amorphous InGaZnO4 of low density (5.24 g/cm³), Ga atom (bonded to 4 O; 3.48 Å from the defect) at interstitial H (charge +1; as a hydroxyl; nearest metals Zn at 2.4 Å, Zn at 2.5 Å, In at 2.7 Å, Ga at 3.5 Å and In at 3.6 Å)
functional: HSE06 on r²SCAN geometries
remark: such values missed their lab check; a learned potential made the glass
⁷¹Ga C_Q: 22.4 MHz